{"formula": "Co2RhSe6", "sg": "C2/m", "xc": "DFT (r2SCAN)", "Vzz at the Co nucleus [×10²¹ V/m²]": 1.99, "asymmetry parameter η of the Co EFG tensor": 0.79, "Co quadrupolar coupling magnitude [MHz]": 20.2, "highest pure quadrupole resonance frequency of cobalt [MHz]": 4.05, "Vzz at the Rh nucleus [×10²¹ V/m²]": 3.83, "asymmetry parameter η of the Rh EFG tensor": 0.02}